Calculated properties

compound  symmetry  case  theory  density of states within about 0.4 eV of the Fermi energy [states/eV per atom]
Sr3Ga2As4  #12  -  DFT (r2SCAN)  0.069
cubic zirconium(III) nitride  -  Re(Zr) center, substituted fraction x = 1/16  hybrid DFT (HSE06)  0.283
TiMoAlC  #186  neutral Va(Mo) center, 32-atom supercell  hybrid DFT (HSE06)  0.334
RhPd3Te6  R3  neutral H interstitial, 30-atom cell  optB88-vdW  0.526